Simulation summary

formula	symmetry	system	method	result
Zr6O2N	Pnnm	interstitial Be	r²SCAN	Be binding energy (one added atom) -1.38 eV; V(host + one Be atom) − V(host) 10.1 Å³; change in the cell's net magnetic moment due to a single beryllium interstitial 0.00 μB
Pd5Au3 intermetallic	#65	-	r²SCAN	ΔEf -0.07 eV atom⁻¹